First-principles data

A nanosheet of In5GaSe6 (ε_biax = +1% in plane) was studied in PBE+rVV10L (remark: doubtful), where its electron affinity equals 4.37 eV.
A sheet of MgSn5O6 was studied in GGA-PBEsol (remark: doubtful), where its electron affinity equals 2.33 eV.
Within LDA, a sheet of As2Se3 (+0.8% uniaxial strain along a shortest lattice vector) is found to have an electron affinity of 4.04 eV.
Within GGA-PBE, a nanosheet of molybdenum(VI) sulfide is found to have an electron affinity of 5.38 eV.
Within RPBE, a nanosheet of stannous telluride (uniaxial strain of -1.5% in the sheet plane, transverse to the shortest primitive vector) (remark: doubtful: the k-points may have missed a band edge, or a crossing of bands) is found to have an electron affinity of 3.19 eV.
A sheet of GaTe was studied in r2SCAN+D3(BJ), where its electron affinity equals 3.67 eV.
Within r2SCAN+SOC, a nanosheet of SnSc2Te4 is found to have an electron affinity of 4.54 eV.
Within HSE06@PBE, a sheet of MoSTe (remark: doubtful) is found to have an electron affinity of 2.92 eV.
Within r²SCAN, a sheet of ZrMo2O8 (+2% biaxial strain in its plane) is found to have an electron affinity of 5.45 eV.
A sheet of Sn2SSe (+1.6% uniaxial strain in its plane, at right angles to a shortest lattice vector) was studied in HSE06@PBE, where its electron affinity equals 3.22 eV.
A sheet of MoSe2 (on the lattice of MoS2) was studied in HSE06@PBE, where its electron affinity equals 3.45 eV.
Within HSEsol, a sheet of ZrSSe (on the lattice of SnSSe) is found to have an electron affinity of 5.13 eV.
Within r²SCAN, a nanosheet of Hf3Zr2S10 (uniaxially strained by +0.5% along a shortest lattice vector) is found to have an electron affinity of 5.17 eV.
Within HSE, a sheet of WMoS4 (+1% biaxial strain in its plane) is found to have an electron affinity of 4.00 eV.
Within revPBE+SOC, a nanosheet of indium(II) telluride (uniaxial strain of +1% in the sheet plane, transverse to the shortest primitive vector) is found to have an electron affinity of 3.97 eV.
Within GGA-PBE, a nanosheet of HfZrS4 is found to have an electron affinity of 5.24 eV.
A sheet of MoS2 (+1.6% uniaxial strain in its plane, at right angles to a shortest lattice vector) was studied in GGA-PBEsol, where its electron affinity equals 4.23 eV.
Within HSE06@PBE, a nanosheet of Bi2Se2Te (ε_biax = +1% in plane) is found to have an electron affinity of 4.79 eV.
A nanosheet of MoSeTe was studied in r²SCAN (remark: doubtful), where its electron affinity equals 4.21 eV.
A sheet of WS2 (+1% biaxial strain in its plane) was studied in HSE, where its electron affinity equals 3.99 eV.
Within PBEsol+D3(BJ), a nanosheet of stannic sulfide (ε_biax = +3% in plane) is found to have an electron affinity of 5.35 eV.
Within HSE, a sheet of VReS4 (+1% biaxial strain in its plane) is found to have an electron affinity of 4.59 eV.
A nanosheet of Ge2Bi3SbTe8 (ε_biax = +3% in plane) was studied in r²SCAN (remark: doubtful), where its electron affinity equals 4.54 eV.
A nanosheet of W2Se3S was studied in GGA-PBE, where its electron affinity equals 3.62 eV.
A nanosheet of InGaSSe was studied in PBE+D4, where its electron affinity equals 4.26 eV.
Within LDA, a nanosheet of WCrO6 (remark: doubtful) is found to have an electron affinity of 8.38 eV.
A nanosheet of gallium monosulfide (ε_biax = +3% in plane) was studied in LDA, where its electron affinity equals 4.77 eV.
A sheet of ScSbSeTe2 (+4% biaxial strain in its plane) was studied in r²SCAN (remark: doubtful), where its electron affinity equals 4.53 eV.
Within PW91, a sheet of PtSSe (-2% biaxial strain in its plane) (remark: doubtful) is found to have an electron affinity of 4.75 eV.
Within HSE, a nanosheet of copper monochloride is found to have an electron affinity of 3.57 eV.
Within HSE, a sheet of H2ZnO2 (+0.5% biaxial strain in its plane) is found to have an electron affinity of 1.14 eV.
A nanosheet of chromic iodide was studied in LDA, where its electron affinity equals 4.62 eV.